Crystal  Symmetry  Functional  Maximum local spin moment [μB]  MAE (positive for easy axis) [meV/atom]  Magnetocrystalline anisotropy energy per unit volume (positive values favor an easy axis) [MJ/m³]  Orbital magnetic moment μL of the most magnetic species [μB]  Poisson's ratio νH in the Hill approximation  Longitudinal wave velocity of the polycrystalline aggregate [km/s]
Y2MnS4  Fd-3m  PBEsol  4.220  0.000  0.000  0.003  0.341  5.241